Calculated properties

With r2SCAN-D4/SMD//B3LYP-D4, we obtain for the aqueous cleavage of the Si-O bond of Si(OSiH3)2(OH)-OSiH3 (a cluster model of SiO2) by OH⁻ with N(CH3)4⁺ (3 further explicit waters, etchant at 1 mol/L, its parts already together, associative path) (remark: this method missed its lab check; the change with temperature is unreliable) a decadic logarithm of the Eyring–Polanyi rate per bond in s⁻¹ at 80 °C with the pre-formed etchant complex at 1 mol dm⁻³ of 2.9.
With LC-ωPBE-D3(BJ)/SMD//B3LYP-D4, we obtain for the Ge(SiH₃)₂F-H + CH3CO3H reaction in water (Ge-H bond oxidation, SiGe cluster model) (3 further explicit waters, etchant at 1 mol/L, multistep oxidation) (remark: this method missed its lab check; the change with temperature is unreliable; B3LYP-D4 and ωB97M-V disagree, so the saddle may be misplaced; ωB97M-V's barriers for Ge and SiGe are far above those from measured etch rates) a log10 of the pseudo-first-order Eyring rate constant per bond in s⁻¹ at 80 °C and 1 mol/L etchant of -10.5.
With DLPNO-CCSD(T)/CBS//B3LYP-D4 plus ωB97M-V/SMD solvation, we obtain for the aqueous cleavage of the Si-C bond of Si(OH)F2-CH3 (a cluster model of a low-k organosilicate) by water (3 further explicit waters, in pure water, associative path) (remark: this method missed its lab check; the change with temperature is unreliable) a log10(k_Eyring/s⁻¹) per bond at 80 °C in pure water of -14.7 and a log10(k_Eyring/s⁻¹) per bond at 160 °C in pure water of -11.2.
With PBE0-D3(BJ)/SMD//B3LYP-D4, we obtain for HF attack on a Ge(OH)₂F-OSiH₃ cluster representing oxidized SiGe with Ge–O bond rupture in aqueous medium (3 further explicit waters, etchant at 1 mol/L, associative path) (remark: this method missed its lab check; the change with temperature is unreliable) a log10 of the pseudo-first-order Eyring rate constant per bond in s⁻¹ at 80 °C and 1 mol/L etchant of 5.7.
With PBE0-D3(BJ)/SMD//B3LYP-D4, we obtain for the aqueous oxidation of the Si-H bond of Si(SiH3)(PH2)(OH)-H (a cluster model of silicon with phosphorus) by HO2⁻ (3 further explicit waters, etchant at 1 mol/L, multistep oxidation) (remark: this method missed its lab check; the change with temperature is unreliable) a log10 of the pseudo-first-order Eyring rate constant per bond in s⁻¹ at 80 °C and 1 mol/L etchant of 5.8.
Calculations on the Ti(OH)₃-NHTi(OH)₃ + HF₂⁻ reaction in water (Ti–N cleavage, cluster model of an oxidized Ti nitride surface) (3 further explicit waters, etchant at 1 mol/L, a path on which the metal first binds the new group) with ωB97M-V/C-PCM//B3LYP-D4 (remark: this method missed its lab check; the change with temperature is unreliable; the metal has fewer neighbors than in many solids, so may react far more easily than its film; the metal may hold too few waters; ωB97M-V's barriers on metals are below measured ones; forms with a further bridge, which can be much lower, were left out) yield a log10 of the pseudo-first-order Eyring rate constant per bond in s⁻¹ at 80 °C and 1 mol/L etchant of 8.9.
With r2SCAN-D4/SMD//B3LYP-D4, we obtain for the aqueous-phase silicon–germanium bond oxidation of SiH₂(GeH₃)-GeH₃ (a model cluster for SiGe) with H₂O₂ as the oxidizing agent and H₃O⁺ present (3 further explicit waters, etchant at 1 mol/L, its parts already together, one-step oxidation) (remark: this method missed its lab check; the change with temperature is unreliable; ωB97M-V's barriers for Ge and SiGe are far above those from measured etch rates) a decadic logarithm of the Eyring–Polanyi rate per bond in s⁻¹ at 80 °C with the pre-formed etchant complex at 1 mol dm⁻³ of -2.9.
Calculations on the aqueous cleavage of the Sb-O bond of Sb(OH)2-OSb(OH)2 (a cluster model of the native oxide of a III-V compound of Sb) by water (3 further explicit waters, in pure water, associative path) with PBE0-D3(BJ)/SMD//B3LYP-D4 (remark: this method missed its lab check; the change with temperature is unreliable) yield a log10(k_Eyring/s⁻¹) per bond at 80 °C in pure water of 2.0 and a log10(k_Eyring/s⁻¹) per bond at 160 °C in pure water of 2.2.
With LC-ωPBE-D3(BJ)/SMD//B3LYP-D4, we obtain for the Si-Si bond-breaking attack of HF₂⁻(aq) on the Si(OH)₃-SiH₃ cluster model of silicon (2 further explicit waters, etchant at 1 mol/L, associative path) (remark: this method missed its lab check; the change with temperature is unreliable) a log10 of the pseudo-first-order Eyring rate constant per bond in s⁻¹ at 80 °C and 1 mol/L etchant of 0.7.
Calculations on Si-O bond breaking by HF(aq) in SiO₂ modeled as a Si(OSiH₃)₃-OSiH₃ cluster (3 further explicit waters, etchant at 1 mol/L, associative path) with r2SCAN-D4/SMD//B3LYP-D4 (remark: this method missed its lab check; the change with temperature is unreliable) yield a log10 of the pseudo-first-order Eyring rate constant per bond in s⁻¹ at 80 °C and 1 mol/L etchant of 2.1.
With ωB97M-V/C-PCM//B3LYP-D4, we obtain for the aqueous cleavage of the Si-N bond of Si(NH2)3-NHSiH3 (a cluster model of silicon nitride) by NH2OH (by its O) (3 further explicit waters, etchant at 1 mol/L, associative path) (remark: this method missed its lab check; the change with temperature is unreliable; ωB97M-V's Si-N barriers are far below those from measured etch rates) a log10 of the pseudo-first-order Eyring rate constant per bond in s⁻¹ at 80 °C and 1 mol/L etchant of -1.7.
Calculations on the aqueous cleavage of the Si-N bond of Si(OSi(OH)3)(OH)2-NHSiH3 (a cluster model of nitride with silica on it) by water (helped by H3PO4) (3 further explicit waters, etchant at 1 mol/L, associative path) with ωB97M-V/C-PCM//B3LYP-D4 (remark: this method missed its lab check; the change with temperature is unreliable; ωB97M-V's Si-N barriers are far below those from measured etch rates) yield a log10 of the pseudo-first-order Eyring rate constant per bond in s⁻¹ at 80 °C and 1 mol/L etchant of 5.3 and a log10 of the pseudo-first-order Eyring rate constant per bond in s⁻¹ at 160 °C and 1 mol/L etchant of 4.4.
With PBE0-D3(BJ)/SMD//B3LYP-D4, we obtain for the aqueous cleavage of the Zr-O bond of ZrF3-OZr(OH)3 (a cluster model of ZrO2) by F⁻ (3 further explicit waters, etchant at 1 mol/L, a path on which the metal first binds the new group) (remark: this method missed its lab check; the change with temperature is unreliable; the metal has fewer neighbors than in many solids, so may react far more easily than its film; the metal may hold too few waters; ωB97M-V's barriers on metals are below measured ones; forms with a further bridge, which can be much lower, were left out) a log10 of the pseudo-first-order Eyring rate constant per bond in s⁻¹ at 80 °C and 1 mol/L etchant of 3.4.
With DLPNO-CCSD(T)/CBS//B3LYP-D4 plus ωB97M-V/SMD solvation, we obtain for the aqueous Ge(SiH₃)(OH)₂-SiH₃ + F⁻ reaction (Ge–Si cleavage, SiGe cluster model) (1 further explicit water, etchant at 1 mol/L, associative path) (remark: this method missed its lab check; the change with temperature is unreliable; with so few waters the separated reactants lie too high, so the etchant seems too reactive; ωB97M-V's barriers for Ge and SiGe are far above those from measured etch rates) a log10 of the pseudo-first-order Eyring rate constant per bond in s⁻¹ at 80 °C and 1 mol/L etchant of -1.9.
With r2SCAN-D4/SMD//B3LYP-D4, we obtain for the aqueous cleavage of the Si-Si bond of Si(OSiH3)3-SiH3 (a cluster model of silicon under its native oxide) by F⁻ (3 further explicit waters, etchant at 1 mol/L, associative path) (remark: this method missed its lab check; the change with temperature is unreliable) a log10 of the pseudo-first-order Eyring rate constant per bond in s⁻¹ at 80 °C and 1 mol/L etchant of 1.5.
With LC-ωPBE-D3(BJ)/SMD//B3LYP-D4, we obtain for the aqueous cleavage of the Ga-Sb bond of GaCl2(H2O)-SbH2 (a cluster model of GaSb) by H3PO4 (3 further explicit waters, etchant at 1 mol/L, direct path with no adduct) (remark: this method missed its lab check; the change with temperature is unreliable; a lower path may exist; the metal has fewer neighbors than in many solids, so may react far more easily than its film; the metal may hold too few waters; ωB97M-V's barriers on metals are below measured ones) a log10 of the pseudo-first-order Eyring rate constant per bond in s⁻¹ at 80 °C and 1 mol/L etchant of -3.9 and a log10 of the pseudo-first-order Eyring rate constant per bond in s⁻¹ at 160 °C and 1 mol/L etchant of -1.7.
With ωB97M-V/C-PCM//B3LYP-D4, we obtain for the solution-phase oxidation by HO₂⁻ of the Ge–Si linkage in GeH(GeH₃)(SiH₃)–SiH₃ (a cluster mimicking SiGe, with water as solvent) (3 further explicit waters, etchant at 1 mol/L, multistep oxidation) (remark: this method missed its lab check; the change with temperature is unreliable; ωB97M-V's barriers for Ge and SiGe are far above those from measured etch rates) a log10 of the pseudo-first-order Eyring rate constant per bond in s⁻¹ at 80 °C and 1 mol/L etchant of 6.4.
Calculations on the SiH₂(GeH₃)-GeH₃ + 2 HF reaction (aqueous, Si-Ge cleavage, SiGe cluster model) (3 further explicit waters, etchant at 1 mol/L, its parts already together, direct path with no adduct) with PBE0-D3(BJ)/SMD//B3LYP-D4 (remark: this method missed its lab check; the change with temperature is unreliable; ωB97M-V's barriers for Ge and SiGe are far above those from measured etch rates) yield a decadic logarithm of the Eyring–Polanyi rate per bond in s⁻¹ at 80 °C with the pre-formed etchant complex at 1 mol dm⁻³ of -5.6.
With LC-ωPBE-D3(BJ)/SMD//B3LYP-D4, we obtain for the aqueous cleavage of the Si-O bond of Si(OSiH3)2(CH3)-OSiH3 (a cluster model of a low-k organosilicate) by water (helped by F⁻) (3 further explicit waters, etchant at 1 mol/L, associative path) (remark: this method missed its lab check; the change with temperature is unreliable) a log10 of the pseudo-first-order Eyring rate constant per bond in s⁻¹ at 80 °C and 1 mol/L etchant of -5.1.
Calculations on the aqueous cleavage of the Si-H bond of Si(SiH3)(NH2)(OH)-H (a cluster model of silicon with nitrogen) by HF2⁻ (3 further explicit waters, etchant at 1 mol/L, associative path) with PBE0-D3(BJ)/SMD//B3LYP-D4 (remark: this method missed its lab check; the change with temperature is unreliable; probably overstates the barrier, as another protonated group would leave first) yield a log10 of the pseudo-first-order Eyring rate constant per bond in s⁻¹ at 80 °C and 1 mol/L etchant of 1.4.
With ωB97M-V/C-PCM//B3LYP-D4, we obtain for the aqueous cleavage of the Si-N bond of Si(NH2)3-NH2 (a cluster model of silicon nitride) by water (helped by HF) (3 further explicit waters, etchant at 1 mol/L, associative path) (remark: this method missed its lab check; the change with temperature is unreliable; ωB97M-V's Si-N barriers are far below those from measured etch rates) a log10 of the pseudo-first-order Eyring rate constant per bond in s⁻¹ at 80 °C and 1 mol/L etchant of 2.7.
With LC-ωPBE-D3(BJ)/SMD//B3LYP-D4, we obtain for the aqueous oxidation of the Si-As bond of SiH2(OH)-AsH2 (a cluster model of arsenic-doped silicon) by HO2⁻ (3 further explicit waters, etchant at 1 mol/L, multistep oxidation) (remark: this method missed its lab check; the change with temperature is unreliable) a log10 of the pseudo-first-order Eyring rate constant per bond in s⁻¹ at 80 °C and 1 mol/L etchant of 4.0.
Calculations on HF₂⁻ attack on Si(SiH₃)F₂-H (a cluster representing silicon) with Si–H cleavage in water (3 further explicit waters, etchant at 1 mol/L, associative path) with DLPNO-CCSD(T)/CBS//B3LYP-D4 plus ωB97M-V/SMD solvation (remark: this method missed its lab check; the change with temperature is unreliable) yield a log10 of the pseudo-first-order Eyring rate constant per bond in s⁻¹ at 80 °C and 1 mol/L etchant of 4.9.
With ωB97M-V/C-PCM//B3LYP-D4, we obtain for Al-O bond breaking by H₃PO₄(aq) in Al₂O₃ modeled as an Al(OH)₂(H₂O)-OAl(OH)₂(H₂O) cluster (3 further explicit waters, etchant at 1 mol/L, a path on which the metal first binds the new group) (remark: this method missed its lab check; the change with temperature is unreliable; the metal has fewer neighbors than in many solids, so may react far more easily than its film; the metal may hold too few waters; ωB97M-V's barriers on metals are below measured ones; forms with a further bridge, which can be much lower, were left out) a log10 of the pseudo-first-order Eyring rate constant per bond in s⁻¹ at 80 °C and 1 mol/L etchant of 3.0 and a log10 of the pseudo-first-order Eyring rate constant per bond in s⁻¹ at 160 °C and 1 mol/L etchant of 4.8.